Calculated properties

fluorite-type lanthanum dihydride (at the r2SCAN equilibrium geometry) was studied in HSE06, where its areal ballistic conductance for transport normal to the (001) plane equals 0.405 ×10¹⁵ S/m², its areal ballistic conductance for transport normal to the (110) plane equals 0.424 ×10¹⁵ S/m² and its areal ballistic conductance for transport normal to the (111) plane equals 0.449 ×10¹⁵ S/m².

Within r2SCAN + spin-orbit coupling, ThCr2Si2-type SrPd2Sb2 [I4/mmm, #139] (at the r2SCAN equilibrium geometry) is found to have an areal ballistic conductance for transport normal to the (001) plane of 0.555 ×10¹⁵ S/m², an areal ballistic conductance for transport normal to the (100) plane of 0.437 ×10¹⁵ S/m², an areal ballistic conductance for transport normal to the (110) plane of 0.429 ×10¹⁵ S/m², an areal ballistic conductance for transport normal to the (101) plane of 0.459 ×10¹⁵ S/m² and an areal ballistic conductance for transport normal to the (111) plane of 0.443 ×10¹⁵ S/m².

TiGeSb [P4/nmm, #129] (at the r2SCAN equilibrium geometry) was studied in PBEsol, where its areal ballistic conductance for transport normal to the (001) plane equals 0.253 ×10¹⁵ S/m², its areal ballistic conductance for transport normal to the (100) plane equals 0.561 ×10¹⁵ S/m², its areal ballistic conductance for transport normal to the (110) plane equals 0.482 ×10¹⁵ S/m², its areal ballistic conductance for transport normal to the (101) plane equals 0.517 ×10¹⁵ S/m² and its areal ballistic conductance for transport normal to the (111) plane equals 0.473 ×10¹⁵ S/m².

Within PBEsol, La4Rh3 [I-43d, #220] (at the r2SCAN equilibrium geometry) is found to have an areal ballistic conductance for transport normal to the (001) plane of 0.301 ×10¹⁵ S/m², an areal ballistic conductance for transport normal to the (110) plane of 0.304 ×10¹⁵ S/m² and an areal ballistic conductance for transport normal to the (111) plane of 0.298 ×10¹⁵ S/m².

Within r2SCAN + spin-orbit coupling, B2 rhodium aluminide [Pm-3m, #221] (at the r2SCAN equilibrium geometry) is found to have an areal ballistic conductance for transport normal to the (001) plane of 0.465 ×10¹⁵ S/m², an areal ballistic conductance for transport normal to the (110) plane of 0.411 ×10¹⁵ S/m² and an areal ballistic conductance for transport normal to the (111) plane of 0.418 ×10¹⁵ S/m².

CaAg2Ge2 [I4/mmm, #139] (at the r2SCAN equilibrium geometry) was studied in r2SCAN + spin-orbit coupling, where its areal ballistic conductance for transport normal to the (001) plane equals 0.557 ×10¹⁵ S/m², its areal ballistic conductance for transport normal to the (100) plane equals 0.422 ×10¹⁵ S/m², its areal ballistic conductance for transport normal to the (110) plane equals 0.441 ×10¹⁵ S/m², its areal ballistic conductance for transport normal to the (101) plane equals 0.450 ×10¹⁵ S/m² and its areal ballistic conductance for transport normal to the (111) plane equals 0.445 ×10¹⁵ S/m².

Ba2Cu3P4 [Ibam, #72] (at the r2SCAN equilibrium geometry, lattice constants ordered c < a < b) was studied in PBEsol, where its areal ballistic conductance for transport normal to the (001) plane equals 0.257 ×10¹⁵ S/m², its areal ballistic conductance for transport normal to the (100) plane equals 0.272 ×10¹⁵ S/m², its areal ballistic conductance for transport normal to the (010) plane equals 0.227 ×10¹⁵ S/m², its areal ballistic conductance for transport normal to the (110) plane equals 0.269 ×10¹⁵ S/m², its areal ballistic conductance for transport normal to the (101) plane equals 0.277 ×10¹⁵ S/m² and its areal ballistic conductance for transport normal to the (011) plane equals 0.244 ×10¹⁵ S/m².

Within r2SCAN + spin-orbit coupling, YPtGe [Pnma] (r2SCAN structure, axes b < a < c) is found to have an areal ballistic conductance for transport normal to the (111) plane of 0.460 ×10¹⁵ S/m².

Nb5Pd4P4 [I4/m] (r2SCAN structure) was studied in PBEsol, where its areal ballistic conductance for transport normal to the (001) plane equals 0.352 ×10¹⁵ S/m², its areal ballistic conductance for transport normal to the (100) plane equals 0.322 ×10¹⁵ S/m², its areal ballistic conductance for transport normal to the (110) plane equals 0.323 ×10¹⁵ S/m², its areal ballistic conductance for transport normal to the (101) plane equals 0.348 ×10¹⁵ S/m² and its areal ballistic conductance for transport normal to the (111) plane equals 0.342 ×10¹⁵ S/m².

skutterudite LaPt4Ge12 (at the r2SCAN equilibrium geometry) was studied in PBEsol, where its areal ballistic conductance for transport normal to the (001) plane equals 0.428 ×10¹⁵ S/m², its areal ballistic conductance for transport normal to the (110) plane equals 0.445 ×10¹⁵ S/m² and its areal ballistic conductance for transport normal to the (111) plane equals 0.449 ×10¹⁵ S/m².

Within r2SCAN + spin-orbit coupling, Mo2RuB2 [Pnnm, #58] (at the r2SCAN equilibrium geometry, lattice constants ordered c < a < b) is found to have an areal ballistic conductance for transport normal to the (001) plane of 0.745 ×10¹⁵ S/m², an areal ballistic conductance for transport normal to the (100) plane of 0.417 ×10¹⁵ S/m², an areal ballistic conductance for transport normal to the (010) plane of 0.577 ×10¹⁵ S/m², an areal ballistic conductance for transport normal to the (110) plane of 0.498 ×10¹⁵ S/m², an areal ballistic conductance for transport normal to the (101) plane of 0.697 ×10¹⁵ S/m² and an areal ballistic conductance for transport normal to the (011) plane of 0.728 ×10¹⁵ S/m².

YCoIn5 [P4/mmm, #123] (at the r2SCAN equilibrium geometry) was studied in LAK, where its areal ballistic conductance for transport normal to the (001) plane equals 0.272 ×10¹⁵ S/m², its areal ballistic conductance for transport normal to the (100) plane equals 0.398 ×10¹⁵ S/m², its areal ballistic conductance for transport normal to the (110) plane equals 0.431 ×10¹⁵ S/m², its areal ballistic conductance for transport normal to the (101) plane equals 0.382 ×10¹⁵ S/m² and its areal ballistic conductance for transport normal to the (111) plane equals 0.409 ×10¹⁵ S/m².

Within HSE06, Ti2Rh [I4/mmm, #139] (remark: not checked against measurements) is found to have an areal ballistic conductance for transport normal to the (001) plane of 0.367 ×10¹⁵ S/m², an areal ballistic conductance for transport normal to the (100) plane of 0.569 ×10¹⁵ S/m², an areal ballistic conductance for transport normal to the (110) plane of 0.493 ×10¹⁵ S/m², an areal ballistic conductance for transport normal to the (101) plane of 0.549 ×10¹⁵ S/m², an areal ballistic conductance for transport normal to the (111) plane of 0.495 ×10¹⁵ S/m² and an orientation-averaged ballistic conductance per unit area of 0.480 ×10¹⁵ S/m².

Within LAK, BaNi2P4 [Immm] (r2SCAN structure, axes a < b < c) is found to have an areal ballistic conductance for transport normal to the (111) plane of 0.321 ×10¹⁵ S/m².

Ni5Ga3 [Cmmm, #65] (axes labelled so that a is shorter than b) was studied in LAK (remark: not checked against measurements), where its areal ballistic conductance for transport normal to the (111) plane equals 0.574 ×10¹⁵ S/m² and its orientation-averaged ballistic conductance per unit area equals 0.568 ×10¹⁵ S/m².

Within r2SCAN + spin-orbit coupling, ScRuSi [Pnma, #62] (remark: not checked against measurements) is found to have an areal ballistic conductance for transport normal to the (001) plane of 0.518 ×10¹⁵ S/m², an areal ballistic conductance for transport normal to the (100) plane of 0.371 ×10¹⁵ S/m², an areal ballistic conductance for transport normal to the (010) plane of 0.656 ×10¹⁵ S/m², an areal ballistic conductance for transport normal to the (110) plane of 0.588 ×10¹⁵ S/m², an areal ballistic conductance for transport normal to the (101) plane of 0.465 ×10¹⁵ S/m² and an areal ballistic conductance for transport normal to the (011) plane of 0.641 ×10¹⁵ S/m².

Within r²SCAN, Y3Ge4 [Cmcm, #63] (r2SCAN-optimized geometry with lattice parameters a < b < c) is found to have an areal ballistic conductance for transport normal to the (001) plane of 0.277 ×10¹⁵ S/m², an areal ballistic conductance for transport normal to the (100) plane of 0.287 ×10¹⁵ S/m², an areal ballistic conductance for transport normal to the (010) plane of 0.222 ×10¹⁵ S/m², an areal ballistic conductance for transport normal to the (110) plane of 0.281 ×10¹⁵ S/m², an areal ballistic conductance for transport normal to the (101) plane of 0.286 ×10¹⁵ S/m² and an areal ballistic conductance for transport normal to the (011) plane of 0.231 ×10¹⁵ S/m².

Within r²SCAN, Ti2GeC MAX phase [P63/mmc, #194] (at the r2SCAN equilibrium geometry) is found to have an areal ballistic conductance for transport normal to the (0001) plane of 0.481 ×10¹⁵ S/m², an areal ballistic conductance for transport normal to the (10-10) plane of 0.609 ×10¹⁵ S/m², an areal ballistic conductance for transport normal to the (11-20) plane of 0.613 ×10¹⁵ S/m² and an areal ballistic conductance for transport normal to the (10-11) plane of 0.619 ×10¹⁵ S/m².

Within r²SCAN, AuAl [P21/m, #11] (remark: not checked against measurements) is found to have an areal ballistic conductance for transport normal to the (001) plane of 0.644 ×10¹⁵ S/m², an areal ballistic conductance for transport normal to the (100) plane of 0.410 ×10¹⁵ S/m², an areal ballistic conductance for transport normal to the (010) plane of 0.483 ×10¹⁵ S/m², an areal ballistic conductance for transport normal to the (110) plane of 0.495 ×10¹⁵ S/m², an areal ballistic conductance for transport normal to the (101) plane of 0.562 ×10¹⁵ S/m² and an areal ballistic conductance for transport normal to the (011) plane of 0.552 ×10¹⁵ S/m².

La2Pd2In [P4/mbm, #127] (at the r2SCAN equilibrium geometry) was studied in HSE06, where its areal ballistic conductance for transport normal to the (001) plane equals 0.367 ×10¹⁵ S/m², its areal ballistic conductance for transport normal to the (100) plane equals 0.367 ×10¹⁵ S/m², its areal ballistic conductance for transport normal to the (110) plane equals 0.370 ×10¹⁵ S/m², its areal ballistic conductance for transport normal to the (101) plane equals 0.386 ×10¹⁵ S/m² and its areal ballistic conductance for transport normal to the (111) plane equals 0.395 ×10¹⁵ S/m².

Within PBEsol, TiS (titanium monosulfide) [P-6m2, #187] (at the r2SCAN equilibrium geometry) is found to have an areal ballistic conductance for transport normal to the (0001) plane of 0.0947 ×10¹⁵ S/m², an areal ballistic conductance for transport normal to the (10-10) plane of 0.0828 ×10¹⁵ S/m², an areal ballistic conductance for transport normal to the (11-20) plane of 0.0838 ×10¹⁵ S/m² and an areal ballistic conductance for transport normal to the (10-11) plane of 0.0955 ×10¹⁵ S/m².

Within HSE06, SrPdTl2 [Cmcm, #63] (r2SCAN-relaxed structure, a < c < b) is found to have an areal ballistic conductance for transport normal to the (111) plane of 0.499 ×10¹⁵ S/m².

Within HSE06, Li2CdPb [F-43m] (r2SCAN structure) (remark: the lattice has imaginary phonons at 295 K in one or more functionals) is found to have an areal ballistic conductance for transport normal to the (001) plane of 0.148 ×10¹⁵ S/m², an areal ballistic conductance for transport normal to the (110) plane of 0.144 ×10¹⁵ S/m² and an areal ballistic conductance for transport normal to the (111) plane of 0.143 ×10¹⁵ S/m².

Within HSE06, La5Pb3P [P63/mcm, #193] (at the r2SCAN equilibrium geometry) (remark: its Fermi surface is small, so slight doping could change this greatly; this method found a gap on its coarse mesh, which may be false) is found to have an areal ballistic conductance for transport normal to the (0001) plane of 0.0228 ×10¹⁵ S/m², an areal ballistic conductance for transport normal to the (10-10) plane of 0.0202 ×10¹⁵ S/m², an areal ballistic conductance for transport normal to the (11-20) plane of 0.0204 ×10¹⁵ S/m² and an areal ballistic conductance for transport normal to the (10-11) plane of 0.0220 ×10¹⁵ S/m².